DFT results

crystal & case & theory & remark & harmonic free energy of adsorption at 10 Pa (200 °C) [eV] & harmonic free energy of adsorption at 10 Pa (300 °C) [eV] & harmonic free energy of adsorption at 10 Pa (400 °C) [eV] \\
\hline
adsorbed CH3OH on Hf/N-terminated HfN(100) & - & rev-vdW-DF2 & this method missed its lab check on binding energies & 0.29 & 0.52 & 0.75 \\
AlH3 adsorbed on Al/Cu-terminated θ-CuAl2(101) & - & optB88-vdW//rev-vdW-DF2 & the same calculation in rev-vdW-DF2 missed its lab check on binding energies & -0.32 & -0.08 & 0.16 \\
NiI2 on Al-terminated NiAl(100) & - & RPBE//rev-vdW-DF2 & the same calculation in rev-vdW-DF2 missed its lab check on binding energies & -2.92 & -2.65 & -2.38 \\
adsorbed CHCCCH on Al/Ru-terminated RuAl(110) & - & rev-vdW-DF2 & this method missed its lab check on binding energies & -2.78 & -2.49 & -2.20 \\
adsorbed CH3C(CH2)OH on Pt(111) & - & optB88-vdW//rev-vdW-DF2 & the same calculation in rev-vdW-DF2 missed its lab check on binding energies & -0.16 & 0.12 & 0.39 \\
Co(tmeda)Cl2 adsorbed on Co/Si-terminated CoSi2(110) & tmeda: tetramethylethylenediamine & optB88-vdW//rev-vdW-DF2 & the same calculation in rev-vdW-DF2 missed its lab check on binding energies; some starts fell apart, so it may be short-lived & -0.81 & -0.49 & -0.17 \\
AlCpI2 adsorbed on Al/Cu-terminated η2-CuAl(001) (axes b < c < a) & - & r2SCAN+rVV10//rev-vdW-DF2 & the same calculation in rev-vdW-DF2 missed its lab check on binding energies; an adsorbate's ring lies on the surface, and has nearly left its metal & -1.14 & -0.83 & -0.52 \\
adsorbed TiCl4 on Si/Ti-terminated Ti5Si3(0001) & - & rev-vdW-DF2 & this method missed its lab check on binding energies; the program warned about an electronic state & -1.44 & -1.18 & -0.92 \\
SiCl3CH3 adsorbed on Ni/Si-terminated NiSi(010) (axes b < a < c) & - & optB88-vdW//rev-vdW-DF2 & the same calculation in rev-vdW-DF2 missed its lab check on binding energies & 0.67 & 0.91 & 1.14 \\
AlCpI2 adsorbed on Al-terminated Ni2Al3(10-11) & - & optB88-vdW//rev-vdW-DF2 & the same calculation in rev-vdW-DF2 missed its lab check on binding energies; an adsorbate's ring lies on the surface, and has nearly left its metal; some starts fell apart, so it may be short-lived & -1.45 & -1.14 & -0.83 \\
Ir(acetylacetonate)3 adsorbate on the Ir(100) slab & acac: acetylacetonate & optB88-vdW//rev-vdW-DF2 & the same calculation in rev-vdW-DF2 missed its lab check on binding energies & -1.37 & -0.99 & -0.61 \\
MoO2Br2 on (110)-oriented tetragonal MoSi2 with a mixed Mo/Si terminating layer & - & rev-vdW-DF2 & this method missed its lab check on binding energies & -2.49 & -2.20 & -1.91 \\